{"formula": "tetragonal Zr3In2Ga", "sg": "No. 123", "case": "uniaxially strained by -2.25% along [100], zero transverse strain", "xc": "optB86b-vdW", "mean density of states in a window of roughly ±0.2 eV centred on EF [states/eV per atom]": 0.736}
{"formula": "cubic RbPbRhF6", "sg": "No. 216", "case": "at 2 GPa", "xc": "PBEsol", "calculated Eg [eV]": 1.8}
{"formula": "Sn4Cd2S3Te3", "sg": "P2/m", "xc": "vdW-DF2", "average volume per atom [Å³/atom]": 32}
{"formula": "calcium ferrite-type CaAl2O4", "sg": "Pnma", "case": "at 4 GPa", "xc": "r²SCAN", "direction-averaged hole mass mh (harmonic mean) [m₀]": 1.371}
{"formula": "Pb2MnNSb", "sg": "P4/mmm", "case": "on the lattice of Pb2CaNSb", "xc": "HSE06", "mean density of states in a window of roughly ±0.2 eV centred on EF [states/eV per atom]": 0.145, "spin polarisation near the Fermi level [%]": -48.99, "maximum site-projected spin moment [Bohr magnetons]": 4.566}
{"formula": "trigonal RbNaAg2Te2", "sg": "No. 164", "xc": "TASK", "electron effective mass [m₀]": 0.18}
{"formula": "tetragonal BaLa2O2", "sg": "No. 139", "case": "(110)-plane biaxial strain: +1%", "xc": "AM05", "remark": "doubtful: it relaxed to a cell whose proportions differ from the given one's by over 8%", "average volume per atom [Å³/atom]": 32}
{"formula": "NbSe2", "sg": "P63mc", "case": "-0.5% uniaxial strain along [11-20]", "xc": "r2SCAN+D3(BJ)", "mean density of states in a window of roughly ±0.4 eV centred on EF [states/eV per atom]": 0.719, "energy relative to the unstrained structure [meV/atom]": 0.264, "uniaxial stress (+ tensile, − compressive) [GPa]": -0.664}
{"formula": "tetragonal WPd7", "sg": "No. 139", "xc": "LDA", "mean density of states in a window of roughly ±0.2 eV centred on EF [states/eV per atom]": 0.746}
{"formula": "trigonal Na2TeF6", "sg": "No. 162", "case": "ordered P-31m structure with 67% unlike-atom pairs", "xc": "PBEsol", "median optical transition energy [eV]": 8.104, "relative energy vs. P312 ordering [meV/atom]": -17.25}
{"formula": "orthorhombic Ta2Ir5Fe", "sg": "No. 38", "xc": "PBEsol", "density ρ [g/cm³]": 20.05, "average nearest-neighbor distance [angstrom]": 2.679, "a-axis lattice constant [angstrom]": 4.401, "lattice constant b [angstrom]": 5.475, "lattice parameter c [angstrom]": 9.477, "mean bond length between the Fe site and its 12 nearest neighbours [angstrom]": 2.712}
{"formula": "trigonal Ca3Sc3Sn2TaO14", "sg": "No. 150", "case": "at 6 GPa", "xc": "PBEsol", "average volume per atom [Å³/atom]": 13}
{"formula": "orthorhombic CoNiSi2", "sg": "No. 26", "case": "+1% (001) biaxial strain, out-of-plane dimension fixed", "xc": "r2SCAN+rVV10", "mean density of states in a window of roughly ±0.2 eV centred on EF [states/eV per atom]": 0.317}
{"formula": "orthorhombic Ge4SPoTe2", "sg": "No. 42", "case": "(001)-plane biaxial strain: +2.4%", "xc": "PBEsol", "energy relative to the unstrained structure [meV/atom]": 9.146, "average in-plane normal stress (+ tensile, − compressive) [GPa]": 2.328}
{"formula": "rhombohedral Cd4Hg3S6Se", "sg": "No. 160", "xc": "r²SCAN", "a-axis lattice constant [angstrom]": 4.203, "lattice parameter c [angstrom]": 72.02, "density ρ [g/cm³]": 5.982, "average nearest-neighbor distance [angstrom]": 2.563}
{"formula": "Cs2LiCoF6", "sg": "P-3m1", "xc": "MS-B86bl", "average volume per atom [Å³/atom]": 19}
{"formula": "BaSrPb2Te4", "sg": "P2/m", "xc": "HSE06", "E_f [eV atom⁻¹]": -1.2}
{"formula": "FePt2Ni", "sg": "Pmmm", "xc": "PBEsol+SOC", "magnetic moment per atom [μ_B/atom]": 1.0}
{"formula": "Sr2Lu2O5", "sg": "P4/mmm", "xc": "HISS", "electron effective mass [m₀]": 0.39}
{"formula": "tetragonal CdGeAs2", "sg": "No. 122", "case": "lattice parameters set to CdGeP2 values", "experimental value": "unstrained CdGeAs2 (I-42d): band gap = 0.53 eV", "xc": "SCAN0", "calculated minimum direct energy gap [eV]": 2.061}
{"formula": "monoclinic Cu3AuZn", "sg": "No. 15", "xc": "r2SCAN+SOC", "remark": "doubtful: it includes the strain energy of another functional's geometry", "E_f [eV atom⁻¹]": -0.1}
{"formula": "NbMoSiC3", "sg": "P3m1", "case": "P3m1 order with 21% unlike pairs", "xc": "PBEsol", "average volume per atom [Å³/atom]": 12}
{"formula": "MgPb3Se3Te", "sg": "Pmm2", "xc": "r²SCAN", "remark": "doubtful", "direction-averaged hole mass mh (harmonic mean) [m₀]": 0.120}
{"formula": "cubic SrB6", "sg": "No. 221", "case": "[110] axis strained uniaxially by -0.75%", "xc": "r2SCAN+D3(BJ)", "average volume per atom [Å³/atom]": 10}
{"formula": "tetragonal HfAu4", "sg": "No. 87", "xc": "r²SCAN", "mean density of states in a window of roughly ±0.2 eV centred on EF [states/eV per atom]": 0.248}
{"formula": "cubic BaCrSe3", "sg": "No. 221", "xc": "r²SCAN", "remark": "not the ground state", "bulk modulus K [GPa]": 58}
{"formula": "triclinic Si6CSn4Ge", "sg": "No. 1", "xc": "r²SCAN", "a-axis lattice constant [angstrom]": 5.633, "lattice constant b [angstrom]": 6.892, "lattice parameter c [angstrom]": 8.019, "density ρ [g/cm³]": 4.481, "average nearest-neighbor distance [angstrom]": 2.280, "minimum distance from Si to its nearest neighbors [angstrom]": 1.968}
{"formula": "TaVPt2", "sg": "P4/mmm", "xc": "PBEsol", "average volume per atom [Å³/atom]": 15}
{"formula": "orthorhombic MoPtGa", "sg": "No. 65", "case": "[100] axis strained uniaxially by +2%", "xc": "PET-OMat-S (machine-learned potential)", "average volume per atom [Å³/atom]": 16}
{"formula": "CsKZnPb", "sg": "Ama2", "case": "on the lattice of CsKCdPb", "xc": "B1WC", "calculated Eg [eV]": 0.7}
{"formula": "MgHg2ZnTe4", "sg": "P-4m2", "case": "-0.5% uniaxial strain along [001]", "xc": "r²SCAN", "electron effective mass [m₀]": 0.07}
{"formula": "monoclinic Ga4TeS3", "sg": "No. 6", "case": "ordered P1 structure with 39% unlike-atom pairs", "xc": "rev-vdW-DF2", "density ρ [g/cm³]": 4.301, "average nearest-neighbor distance [angstrom]": 2.402, "a-axis lattice constant [angstrom]": 6.452, "lattice constant b [angstrom]": 3.752, "lattice parameter c [angstrom]": 8.289, "conventional unit-cell parameter β [degrees]": 104.8}